DFT results

## UReB4 in Cmmm
r²SCAN results
G-modulus: 219 GPa
Young's modulus (Y): 511 GPa

## Ca18HfOsMo4O36 in P-3, (11-21) face
r²SCAN results
γ_surf: 1.01 J/m^2